Calculated properties

r2SCAN+rVV10 run on bare Mo(110), MoO2Cl2 adsorbed on a full inhibitor layer of butyl(dimethylamino)dimethylsilane (bound by SiMe2(nBu)(NMe2) → SiC8H20N* + ½ H2; 2.0 per nm²), less one molecule per cell,, 1.54 nm² cell finished: shortest oxygen–molybdenum distance, from the molecule to the surface = 2.05 Å, smallest adsorbate–substrate Mo–Mo separation = 2.55 Å, Δz of the precursor's Mo from the undisturbed layer's top heavy atom, positive above it = -2.6 Å, Bader net charge of the adsorbate = -2.00 e